Computed values

DFT (r2SCAN) predicts that LuMnRh2 in Fm-3m has a ΔHf of -0.72 eV per atom.
DFT (r2SCAN) gives chalcopyrite silver gallium sulfide(102) in I4̄2d (S-terminated, with Ag₂Ga₂S₂ beneath, from the bulk band edges) a VBM depth below vacuum of 6.06 eV.